DFT results

[PBE+D3(BJ)] BiS2 (C2/m), +2% biaxial strain in the (001) plane: energy relative to the unstrained cell = 6.612 meV/atom, mean in-plane stress, positive in tension = 2.294 GPa
[PET-OMat-S (machine-learned potential)] Ba₂Fe₄P₃Br₃ (Amm2, No. 38), uniaxial strain ε = +1.5% along [100]: energy relative to the unstrained cell = 0.819 meV/atom, uniaxial stress, positive in tension = 0.713 GPa
[DFT (PBEsol)] W₂MoS₆, 2D form, uniaxial ΔL/L0 = +2.4% along the in-plane direction orthogonal to a shortest lattice vector: energy relative to the unstrained cell = 6.640 meV/atom, uniaxial stress, positive in tension = 3.211 N/m
[DFT (PBE)] rock-salt tin arsenide, +2.4% shear, axes [110] and [001] (remark: doubtful: the k-mesh, or the interpolation on it, may be too coarse): energy relative to the unstrained cell = 1.226 meV/atom, shear stress = 0.704 GPa
[SevenNet-l3i5+D3(BJ) (machine-learned potential)] Bi₅SbSe₄Te₅ (Cm, No. 8), +2.4% (001) biaxial strain: energy relative to the unstrained cell = 5.286 meV/atom, mean in-plane stress, positive in tension = 1.121 GPa
[PET-OMat-S (machine-learned potential)] CsVMo₂O₈ (P3̄m1, No. 164), +1.5% shear, axes [112̄0] and [0001]: energy relative to the unstrained cell = 0.130 meV/atom, shear stress = 0.196 GPa
[rigid-ion Morse (force field)] alpha-Al2O3 (R-3c), -3.6% biaxial strain in the (0001) plane, other dimensions held: energy relative to the unstrained cell = 50.42 meV/atom, mean in-plane stress, positive in tension = -29.12 GPa
[EAM (force field)] Au₃Pd₂Cu₂Al₂ (P3m1, No. 156), uniaxial strain ε = +0.75% along [0001]: energy relative to the unstrained cell = 0.331 meV/atom, uniaxial stress, positive in tension = 0.905 GPa